Computed values

PBEsol predicts that stannite copper zinc tin sulphide has an energy relative to the I-4 structure of 2.56 meV/atom.